Ba3Ta2O8 (R-3m) / r²SCAN / compression modulus 75 GPa
MnFeGe (Pnma, No. 62) / r²SCAN / compression modulus 110 GPa
Ir2TiIn (I4/mmm, No. 139) / r²SCAN / compression modulus 229 GPa
La8Ge3AsTe4 (R-3m, No. 166) / r2SCAN+rVV10 / compression modulus 60 GPa
SrAsO3 (P1, No. 1) / r²SCAN / compression modulus 56 GPa
MgAl2TeS6 (C2/c, No. 15) / r²SCAN / compression modulus 54 GPa
BaSrInSbO6 (F-43m, No. 216) / r²SCAN / compression modulus 153 GPa
Ho5Co2Bi (I4/mcm) / r²SCAN / compression modulus 57 GPa
VW4Ir5 (P4/mmm, No. 123) / r²SCAN / compression modulus 343 GPa
CaPd2Au (R-3m, No. 166) / r²SCAN / compression modulus 112 GPa
LiLa4NiO8 (Cmmm, No. 65) / r2SCAN+U / compression modulus 148 GPa
C7H6ClN5Zn (Cc, No. 9) / r2SCAN+rVV10 / compression modulus 18 GPa
La3AgAl (C2/m) / r²SCAN / compression modulus 38 GPa
Mg2Rh5Si2Sb (P4/mbm, No. 127) / r²SCAN / compression modulus 165 GPa
Mg2TiFeRh4 (P4/mmm, No. 123) / r²SCAN / compression modulus 175 GPa
ScMg3Pt12 (P4/mmm) / r²SCAN / compression modulus 209 GPa
Sc4Pd5Ag (P4/mmm) / r²SCAN / compression modulus 118 GPa
SrCaZnAl (Amm2) / r²SCAN / compression modulus 32 GPa
Ag4ZnAl (Cmmm, No. 65) / r²SCAN / compression modulus 108 GPa
BaSeO3 (P21/m) / r²SCAN / compression modulus 50 GPa
Ti10Ge3Si3 (P-62m) / r²SCAN / compression modulus 143 GPa
RhGa5 (I4/mcm, No. 140) / r²SCAN / compression modulus 97 GPa
Ba3Zn3Ga2 (Cmcm, No. 63) / r²SCAN / compression modulus 28 GPa
SrMgAuGe2 (I-4m2, No. 119) / r²SCAN / compression modulus 66 GPa
TiTaGaC (P-6m2, No. 187) / r²SCAN / compression modulus 183 GPa
LaCuGeN (P4/nmm, No. 129) / r²SCAN / compression modulus 120 GPa
Y5GeTe4 (I4/m) / r2SCAN+rVV10 / compression modulus 66 GPa
C26H28N6 (P-1) / r2SCAN+rVV10 / compression modulus 12 GPa
Mn2RuRh (P4/mmm) / r²SCAN / compression modulus 196 GPa
Rb2NaIrBr6 (P-3m1, No. 164) / r2SCAN+rVV10 / compression modulus 12 GPa
barium thiosilicate (P21/m, No. 11) / r2SCAN+rVV10 / compression modulus 35 GPa
Ba6Pt2Au (P-31m, No. 162) / r2SCAN+rVV10 / compression modulus 15 GPa